DFT results

Q: What does PBEsol give for Ga3NAs2 (P3m1, No. 156) (-1.2% isotropic strain within the (10-10) plane)?
A: The average DOS within approximately ±0.2 eV of the Fermi level is 0.092 states/eV per atom, the energy difference ΔE with respect to the unstrained lattice is 2.505 meV per atom and the ⟨σ_∥⟩ (tension positive) is -1.750 GPa.